Simulation summary

rock-salt LiCl in Fm-3m, +1% biaxial strain in the (001) plane / PBE (remark: doubtful) / hole mass (harmonic mean over directions) 1.197 m_e
YAgOS in #156 / PBEsol / hole mass (harmonic mean over directions) 0.956 m_e
ScIn2AlN4 in #111, on the lattice of ScGa2AlN4 / PBEsol / hole mass (harmonic mean over directions) 1.221 m_e
ZrPtGe in #216 / LDA+SOC / hole mass (harmonic mean over directions) 0.328 m_e
GeBiSbTe4 in #166, -1% uniaxial strain along [1-100] / LDA / hole mass (harmonic mean over directions) 0.076 m_e
Hf3Zr2O10 in #139 / PBEsol (remark: doubtful) / hole mass (harmonic mean over directions) 0.731 m_e
InGaSSe in #160 / PBEsol+D3(BJ) / hole mass (harmonic mean over directions) 0.226 m_e
Pb3GeSSe2Te, free-standing 2D crystal, +1.5% uniaxial strain along a shortest lattice vector, other dimensions held / PBEsol / hole mass (harmonic mean over directions) 0.297 m_e
SrBaHf2O6 in #65, on the lattice of SrBaTi2O6 / PBEsol+U (remark: doubtful) / hole mass (harmonic mean over directions) 1.140 m_e
HfZr3O8 in #121 / LDA (remark: doubtful) / hole mass (harmonic mean over directions) 1.625 m_e
CaHfMoO6 in #149 / PBEsol (remark: doubtful) / hole mass (harmonic mean over directions) 3.720 m_e
NaGe3P3 in #26, -3% biaxial strain in the (001) plane, other dimensions held / PBE (remark: doubtful) / hole mass (harmonic mean over directions) 1.164 m_e
In2Ga2SSe3 in #156 / r2SCAN / hole mass (harmonic mean over directions) 0.261 m_e
lanthanum lutetium oxide in #156 / PBE (remark: doubtful) / hole mass (harmonic mean over directions) 1.148 m_e
delafossite CuInO2 in R-3m, +1% biaxial strain in the (10-10) plane / LDA (remark: doubtful) / hole mass (harmonic mean over directions) 1.299 m_e
K3TaO8 in #121, -0.8% biaxial strain in the (001) plane / SCAN (remark: doubtful) / hole mass (harmonic mean over directions) 3.793 m_e